{"compound": "hydroxylated MgO(111), with 13.1 bridging OH per nm²", "system": "gain peak (mostly the symmetric C-H stretch of CH3 bonded to N) in the infrared difference spectrum (after less before, reacting groups only, field normal to the surface, 20 cm-1 line width) of the step O-H* + Hf(NMe2)4 → O-Hf(NMe2)3* + HNMe2, 0.9 nm² cell", "method": "r²SCAN+rVV10", "remark": "not checked against measurements; the product may have lower forms", "infrared intensity per cell of a single line as high as the gain peak [km/mol]": 44}
{"compound": "amorphous In-Ga-Zn-O (In:Ga:Zn = 5:1:3)", "system": "O atom (neighbours Zn at 1.97 Å (which has 4 O), Zn at 2.10 Å (5 O), In at 2.10 Å (6 O), In at 2.15 Å (5 O)), defect-free, quenched sample 6", "method": "r2SCAN", "remark": "not checked against measurements; a learned potential made the glass", "initial-state oxygen 1s core-electron binding energy minus its mean value in the film without defects [eV]": -0.02}
{"compound": "hexagonal MoTe2", "system": "fluorine replacing tellurium", "method": "r²SCAN+rVV10", "net atomic charge of F from Bader analysis, defect charge state +1 [e]": -0.74, "net atomic charge of F from Bader analysis, defect charge state 0 [e]": -0.75}
{"compound": "transition state 2 of the In(OH)2(H2O)-PH2 + OH⁻ reaction in aqueous solution (In–P scission, cluster model of InP)", "system": "no further explicit waters, etchant at 1 mol/L, hydrolysis; at this point: H transfer", "method": "ωB97M-V/SMD//B3LYP-D4", "Wiberg index of the scissile In–P bond to the leaving group": 0.05, "q_IAO(central In) [e]": 1.61, "IAO partial charge of the leaving phosphorus atom [e]": -0.52}
{"compound": "bare Ru(0001)", "system": "band of the antisymmetric deformation of CH3 bonded to C (2 modes per cell) at the reacting site before the step Et* + H* → C2H6 (earlier: C2H6 dissociates at a bond to H), 1.0 nm² cell", "method": "rev-vdW-DF2", "remark": "not checked against measurements", "infrared intensity I⊥ (per cell, field perpendicular to the surface plane) [km/mol]": 0.6}
{"compound": "amorphous InZnO_x (In/Zn = 1/2)", "system": "Zn atom (bonded to 4 O; 2.65 Å from the defect) at interstitial H (charge -1; as a hydroxyl; nearest metals Zn at 2.7 Å, In at 2.7 Å, Zn at 2.8 Å, Zn at 3.1 Å and Zn at 3.1 Å)", "method": "HSE06 on r²SCAN geometries", "remark": "such values missed their lab check; a learned potential made the glass; it may ionize in a larger cell; metals trap two of the electrons, and in HSE06 such forms are almost never as stable as charge +1; includes a lasting rearrangement of the glass; the sign means little, as η is near 1", "QCC C_Q for Zn-67 [MHz]": 22.6}
{"compound": "W", "space_group": "Im-3m", "system": "ordered alloy formed by replacing 1 out of every 16 W atoms with Rh, neutral W15Rh cell of symmetry Pm-3m, in tension along [100], other stresses relaxed", "method": "r2SCAN", "energy relative to the unstrained structure at 13.9% tensile strain [meV per atom]": 229.0, "energy relative to the unstrained structure at 15% tensile strain [meV per atom]": 254.9, "energy relative to the unstrained structure at 16.2% tensile strain [meV per atom]": 282.9, "energy relative to the unstrained structure at 17.5% tensile strain [meV per atom]": 309.4}
{"compound": "Br/Si(100)-(2×1) (two Br per dimer, one on each atom)", "system": "one impact of a neutral 5 eV Cl atom, incident along the normal, on a line that passes 0.93 Å from Br 2.1 Å above the top and 0.70 Å from Si at the top, slab at 0 K, at the moment of the greatest force on the projectile", "method": "RPBE on r²SCAN geometries", "remark": "not checked against measurements; one trajectory, not a mean", "potential energy change ΔE_pot from the resting slab and far-off projectile [eV]": 2.82}
{"compound": "bixbyite Y2O3", "system": "vanadium replacing yttrium, on the Y site with 6 O neighbours at a mean 2.28 Å, net spin 0 μB at charge +2 and 1 μB at charge +1", "method": "HSE06", "remark": "from an extrapolated curve; such barriers missed their lab check, and real ones can be far lower", "classical e⁻ capture barrier (CCD curve crossing, q_initial = +2) [eV]": 0.95}
{"compound": "silicon-rich hydrogenated amorphous silicon nitride (SiN:H) with 13% H (modelled as Si52N56H16)", "system": "reaction Si-Si + NH3 → Si-NH2 + H-Si of one molecule with one Si-Si bond, at one 2.43 Å bond picked for a low transition state, with the attacked Si bonded to 3 N and 1 Si, and the leaving Si to 1 H, 2 N and 1 Si at angles of 106°, 110° and 117° to the bond", "method": "r²SCAN+rVV10", "remark": "not checked against measurements; the glass is a bond-switching model", "initial-state energy (molecule next to the bond) referenced to the free gas and the bare glass [eV]": -0.39}
{"compound": "amorphous In-Zn oxide (In:Zn = 1:5)", "system": "Zn atom (bonded to 4 O; 2.61 Å from the defect) at an O vacancy holding two H (charge 0; as two H on metals; the missing O was bonded to 2 In and 2 Zn; nearest metals Zn at 2.1 Å, Zn at 2.1 Å, In at 2.2 Å, In at 2.8 Å and Zn at 3.2 Å)", "method": "HSE06 on r²SCAN geometries", "remark": "such values missed their lab check; a learned potential made the glass", "QCC C_Q for Zn-67 [MHz]": 26.6}
{"compound": "C substituting for Si at the coincidence interface of Pnma NiSi(010) with two sheets of graphene", "system": "one solute atom per 1.13 nm², matched at 4:21 surface cells, rotated by 12.6°, graphene strained by 2.4% and 1%", "method": "RPBE+D4", "remark": "not checked against measurements; an idealized interface, with no sites tried inside the graphene; a lower, rearranged form isn't counted; the solute relaxes over 1 Å off that site", "min E_seg vs. substitutional solute in bulk NiSi (E_seg < 0: segregation favored) [eV]": -1.54}
{"compound": "H_i defect in amorphous In-Ga-Sn-Zn oxide (In:Ga:Sn:Zn = 2:1:1:2)", "system": "mean over sites", "method": "HSE06", "remark": "a learned potential made the glass; not checked against measurements; the RPA puts such levels lower in energy; some of its traps are shallow in r2SCAN, and may ionise in a larger cell", "Ec − ε(+1/-1) [eV]": -0.86, "energy separation EC − ET for the +1/-1 transition, each charge state having made any downhill hop [eV]": -0.87}
{"compound": "gaseous MgCp(SMe)", "system": "name: (cyclopentadienyl)(methanethiolato)magnesium", "method": "binary-encounter-Bethe (BEB) theory on Hartree-Fock orbitals with an ωB97M-V threshold", "remark": "this method missed its lab check", "maximum of the total ionization cross section σ_ion(E) for electron collisions [Å²]": 20.2}
{"compound": "Th diffusion along the Σ11 (113)[1-10] symmetric tilt grain boundary in fcc Ir", "method": "PBEsol", "remark": "the same calculation in r2SCAN missed its lab check", "segregation energy, E_seg, with respect to the most stable bulk site in Ir (negative for attraction) [eV]": -2.60}
{"compound": "amorphous In-Ga-Zn-O (In:Ga:Zn = 3:2:1)", "system": "In atom (bonded to 5 O; 3.61 Å from the defect) at an O vacancy holding two H (charge +2; as one H on metal and a hydroxyl; the missing O was bonded to 1 In, 1 Ga and 1 Zn; nearest metals Zn at 1.9 Å, Ga at 1.9 Å, In at 2.3 Å, Ga at 3.3 Å and In at 3.7 Å)", "method": "r2SCAN", "remark": "not checked against measurements; a learned potential made the glass; without the cell's charged background, about 0.2 eV higher per unit of positive charge; with the core hole its sign may differ", "initial-state indium 1s core-electron binding energy minus its mean value in the film without defects [eV]": 0.42, "defect-induced initial-state shift in the In 1s binding energy of the same atom [eV]": 0.34}
{"compound": "splitting of surface-bound N2H4 into 2 surface-bound NH2 fragments on rhodium(111) with a pre-existing fluorine coverage of 11.9 atoms per nm²", "system": "1.01 nm² cell", "method": "harmonic transition-state theory on optB88-vdW//rev-vdW-DF2", "remark": "the same calculation in rev-vdW-DF2 missed its lab check on clean surfaces' barriers", "log10 of the forward rate constant in s⁻¹ at 200 °C": -8.6, "log10 of the forward rate constant in s⁻¹ at 300 °C": -4.7, "log10 of the forward rate constant in s⁻¹ at 400 °C": -2.0}
{"compound": "gaseous ScCp2(SiH3)⁺", "system": "doublet, rearranged, cation of: bis(cyclopentadienyl)(silyl)scandium", "method": "ωB97X-D3(BJ)", "shortest d(Sc–C) [angstrom]": 2.397, "Sc–Si distance [angstrom]": 2.815}
{"compound": "cristobalite-like GeSe2", "space_group": "I-42d", "system": "iodine replacing selenium", "method": "r²SCAN+rVV10", "net atomic charge of I from Bader analysis, defect charge state +1 [e]": -0.16, "net atomic charge of I from Bader analysis, defect charge state -1 [e]": -0.24}
{"compound": "Al3Ni2", "space_group": "P-3m1", "system": "cobalt diffusion via vacancies, on Ni's site, paired with a vacancy of Ni", "method": "r2SCAN", "remark": "this method missed its lab check", "extrinsic diffusion activation energy (fixed vacancy concentration) [eV]": 2.63}
{"compound": "zinc-blende BP", "space_group": "F-43m", "system": "interstitial Al, charge +2, 1 unpaired electron, no free-carrier scattering, 1e20 defects/cm³", "method": "PBEsol (partly with r²SCAN force constants) + T-matrix and Boltzmann transport", "remark": "the same calculation in r2SCAN missed its lab check on dopants that give free carriers; leaves out scattering by the defect's spin or reorientation; from a small supercell, whose images affect the defect strongly; sensitive to a small gap between the defect's levels", "kL (T = 200 K) [W/m·K]": 373, "kL (T = 400 K) [W/m·K]": 164, "kL (T = 600 K) [W/m·K]": 115}
{"compound": "amorphous SiO2 with 4.1 Si-CH3 per nm²", "system": "one impact of a neutral 25 eV H atom, incident along the normal, on a line that passes 0.98 Å from H 1.2 Å above the top and 1.54 Å from H 1.4 Å above the top, slab at 0 K, at the moment of the greatest force on the projectile", "method": "PBEsol on r²SCAN geometries", "remark": "not checked against measurements; one trajectory, not a mean; a learned potential made the glass", "potential energy change ΔE_pot from the resting slab and far-off projectile [eV]": 10.37}
{"compound": "SiCl2CH3 adsorbed on Co/Si-terminated CoSi2(110)", "method": "r²SCAN+rVV10//rev-vdW-DF2", "remark": "the same calculation in rev-vdW-DF2 missed its lab check", "ΔEf [CH4(g)/SiH4(g)/HCl(g)/H2(g) reference] [eV]": -2.71}
{"compound": "BN", "space_group": "F-43m", "system": "pair made of carbon replacing nitrogen and a boron vacancy defect, charge -1, spin 1/2, about Cs symmetry, nucleus: N with 4 B at 1.55 to 1.59 Å, 2.48 Å from the atom with the most spin, mean of 2 alike", "method": "HSE06", "isotropic part of the nitrogen-14 hyperfine tensor [MHz]": 4.82, "¹⁴N dipolar HFCC A_dip (A∥ = A_iso + 2A_dip) [MHz]": 1.69, "e²Qq/h (¹⁴N) [MHz]": 0.04, "spin density integrated over the atom's Voronoi cell [electrons]": 0.026, "s-orbital spin population in the atom's PAW sphere [electrons]": 0.002, "p contribution to the site's PAW-sphere spin magnetisation [electrons]": 0.020}
{"compound": "bare Ti(0001) surface", "system": "C atom (in C6H5CoO; bonded to H, 2 C and Co; one of 4 alike) of the adsorbed product of the step CoCp(CO)2 → Co(C5H5)(CO)* + CO*, coverage 0.84 per nm²", "method": "RPBE ΔSCF on r²SCAN+rVV10 geometries", "remark": "not checked against measurements; the product may have lower forms", "core-level C 1s binding-energy shift (relative to C bonded to H, 2 C and Co in gaseous CoCp(CO)2, after adding the adsorbate-free surface's work function) [eV]": -1.97}
{"compound": "Zn2SnO4 (P4122) with Ga on 12.5% of the Zn sites (3.1×10²¹ cm⁻³)", "system": "periodic array of neutral dopants, site beside 6 O, at the undoped r2SCAN lattice, site symmetry 2, no spin-orbit coupling", "method": "TASK on r²SCAN geometries", "remark": "the same calculation in HSE06 missed its lab check; another form is close in energy, and other methods may prefer it", "Burstein–Moss shift ΔEBM (undoped host, rigid bands, same electron concentration) [eV]": 1.800, "electron optical mass (pristine host, rigid-band model, same carrier concentration) [m_0]": 0.619, "unscreened Drude plasma frequency of the pure host with equivalent rigid-band electron doping [eV]": 2.62}
{"compound": "MoP", "space_group": "P-6m2", "system": "interstitial chromium diffusion", "method": "RPBE on r²SCAN geometries", "m_Cr at the TS [Bohr magnetons]": 0.75}
{"compound": "decomposition of CH3CH(CH3)OH* to CH3C(CH3)OH* + H* over Mo(110) in the presence of coadsorbed cyclopentadienyl (Cp) at 2.3 nm⁻²", "system": "1.75 nm² cell", "method": "rev-vdW-DF2", "remark": "this method missed its lab check on clean surfaces' barriers; the clean surface's cell may differ in width", "ΔEa,app (covered − clean), with gas-phase reference states [eV]": 0.28}
{"compound": "saddle-point configuration for an inward F hop at the Al-terminated NiAl(100) surface", "system": "1.5 F atoms/nm², between its most stable site on the surface and that up to 2.15 Å deep", "method": "rev-vdW-DF2", "F height above the topmost atoms of the clean surface [angstrom]": -1.06, "closest fluorine–aluminum contact distance [angstrom]": 1.95, "closest fluorine–nickel contact distance [angstrom]": 2.15, "Bader charge on F [e]": -0.99}
{"compound": "Al2Pt", "space_group": "Fm-3m", "system": "one P atom captured by the Pt monovacancy, P next to 8 Al, including the vacancy's formation, P taken from PH3 with release of H2, removed Pt referred to the pure element", "method": "RPBE on rescaled r²SCAN geometries", "remark": "not checked against measurements", "E_sol (no ZPE) [eV]": 1.38, "heat of solution with the ZPE correction calculated in r2SCAN [eV]": 1.19}
{"compound": "InAs", "system": "interstitial zinc atom, charge +2, no free-carrier scattering, 1e20 defects/cm³", "method": "HSE06 (partly with r²SCAN force constants) + T-matrix and Boltzmann transport", "remark": "the same calculation in r2SCAN missed its lab check on dopants that give free carriers; the defect's scattering is probably a little low", "mean defect scattering rate of 0.5 THz phonons [ns⁻¹]": 0.044, "mean defect scattering rate of 1 THz phonons [ns⁻¹]": 3.1, "mean defect scattering rate of 1.5 THz phonons [ns⁻¹]": 60, "mean defect scattering rate of 2 THz phonons [ns⁻¹]": 42}
{"compound": "amorphous HfO2 on monolayer WSe2", "system": "O atom (bonded to 3 Hf at 2.04 to 2.16 Å; 3.1 Å from the defect's centre; 6.1 Å into the amorphous HfO2 from the other interface) at an O vacancy (charge 0; 6.4 Å into the amorphous HfO2 from the interface) in a stack", "method": "r²SCAN ΔSCF on HSE06+D3(BJ) geometries", "remark": "atoms' shifts narrowly missed their lab check; one small model of the interface", "change in the same atom's O 1s binding energy on introducing the defect [eV]": -0.06}